DFT results

Compound  Case  Theory  Remark  Result
β-Si3N4(0001) with 6.0 NH2 and 6.0 NH per nm²  band of the bend of CH bonded to two C and Hf (mixed with the C-C stretch of CH bonded to two C and Hf; the highest in wavenumber of 5 such; one mode per cell) at the reacting site after the step N-H* + Hf(MeCp)2Me(OMe) → N-Hf(MeCp)2(OMe)* + CH4, 1.5 nm² cell  DFT (PBEsol)  not checked against measurements; the product may have lower forms; rough, from few k-points  IR intensity per cell summed over both in-plane directions 16 km/mol
α-cristobalite SiO2(101) with 4.9 single silanols per nm²  band of the Si-O stretch of O bonded to Hf and Si (mixed with the Hf-O stretch of O bonded to Hf and Si; one mode per cell) at the reacting site after the step O-H* + HfBr4 → O-HfBr3* + HBr, 1.6 nm² cell  r2SCAN+rVV10  not checked against measurements; the product may have lower forms  IR intensity per cell from the dynamic dipole normal to the surface 400 km/mol
Ru(0001), with a full layer of H in fcc hollows  band of the in-plane vibration of H bonded to three Ru (the higher in wavenumber of 2 such; 6 modes per cell), cell area 1.0 nm²  rev-vdW-DF2  not checked against measurements  IR intensity per cell from the dynamic dipole normal to the surface 0.0 km/mol
bare Mo(110)  band of the wag of CH2 bonded to C and S (mixed with the rock of CH3 bonded to C; one mode per cell) at the reacting site after the step EtSH → SEt* + H* (EtSH dissociates at a bond to H), 1.1 nm² cell  rev-vdW-DF2  not checked against measurements; the product may have lower forms  IR intensity per cell from the dynamic dipole normal to the surface 8.4 km/mol
hydroxylated monoclinic HfO₂(-111) slab carrying 2.3 bridging and 2.3 terminal OH groups per square nanometer  band of the Hf-O stretch of OH bonded to Hf (mixed with the motion of the slab's own bonds; one mode per cell) at the reacting site before the step O-H* + ZnEt2 → O-ZnEt* + C2H6, cell area 1.3 nm²  rev-vdW-DF2  not checked against measurements; less sure, as it couples to atoms that were held  IR intensity per cell from the dynamic dipole normal to the surface 21 km/mol
clean Si0.25Ge0.75(001)-2×1  band of the Ge-H stretch of GeH3 bonded to Si (one mode per cell) at the reacting site after the step GeH4(g) → GeH3* + H* (at the two atoms of one dimer (bare Si and bare Si)), cell area 2.5 nm²  r2SCAN+rVV10  not checked against measurements; this method's intensities are noisy on Si and Ge, and weak ones by twofold or more; the product may have lower forms  IR intensity per cell from the dynamic dipole normal to the surface 29 km/mol
NH₂/H-terminated AlN(10-10) (one NH₂ on each surface Al, one H on each surface N)  band of the bend of NH bonded to three Al (the higher in wavenumber of 2 such; one mode per cell) at the reacting site before the step N-H* + MoO2Cl2 → N-MoO2Cl* + HCl, cell area 0.9 nm²  DFT (PBEsol)  not checked against measurements; rough, from few k-points  IR intensity per cell summed over both in-plane directions 130 km/mol
(2×1)-reconstructed Si(100) surface with each dimer capped by one OH and one H and all OH on the same side of the row  band of the rock of CH3 bonded to C (mixed with the skeletal bend at N bonded to two C and Hf; skeletal bend at Hf bonded to three N and O; the 3rd highest in wavenumber of 3 such; one mode per cell) at the reacting site after the step O-H* + Hf(NEtMe)4 → O-Hf(NEtMe)3* + HNEtMe, cell area 1.2 nm²  rev-vdW-DF2  not checked against measurements; the product may have lower forms  IR intensity per cell from the dynamic dipole normal to the surface 0.6 km/mol
otherwise hydrogen-covered germanium (110) face  band of the rock of SiH3 bonded to Ge (2 modes per cell) at the reacting site after the step SiH4(g) → SiH3* + H* (at two bonded surface atoms (bare Ge and bare Ge)), cell area 1.4 nm²  DFT (PBEsol)  not checked against measurements; the product may have lower forms  IR intensity per cell from the dynamic dipole normal to the surface 1.3 km/mol
ZrO₂(-111) (monoclinic, hydroxylated, 4.5 bridging OH/nm²)  band of the bend of OH bonded to Hf and Zr (the 2nd highest in wavenumber of 3 such; one mode per cell) at the reacting site after the step O-H* + HfCl4 → O-HfCl3* + HCl, cell area 1.3 nm²  rev-vdW-DF2  not checked against measurements; the product may have lower forms; less sure, as it couples to atoms that were held  IR intensity per cell from the dynamic dipole normal to the surface 0.0 km/mol
4H-SiC(000-1) with each surface C atom singly terminated by hydrogen  band of the bend of CH bonded to three Si (mixed with the antisymmetric Si-C stretch of CH bonded to three Si; 11 modes per cell), cell area 1.0 nm²  DFT (PBEsol)  not checked against measurements  IR intensity per cell from the dynamic dipole normal to the surface 0.0 km/mol
hydroxylated α-Al₂O₃(0001) surface with 15.3 bridging OH groups per nm²  band of the bend of OH bonded to two Al (the highest in wavenumber of 3 such; one mode per cell) at the reacting site after the step O-H* + SiMe3Cl → O-SiMe3* + HCl, cell area 1.4 nm²  HSE06-D3(BJ)  not checked against measurements; the product may have lower forms  IR intensity per cell from the dynamic dipole normal to the surface 7.0 km/mol
Si0.5Ge0.5(100), with OH on each dimer's Si and H on its Ge, on alternate sides of the row  band of the bend of OH bonded to Si (mixed with the motion of the slab's own bonds; Si-O stretch of OH bonded to Si; 3 modes per cell), cell area 1.2 nm²  r2SCAN+rVV10  not checked against measurements; this method's intensities are noisy on Si and Ge, and weak ones by twofold or more; one random arrangement of the alloy  IR intensity per cell from the dynamic dipole normal to the surface 12 km/mol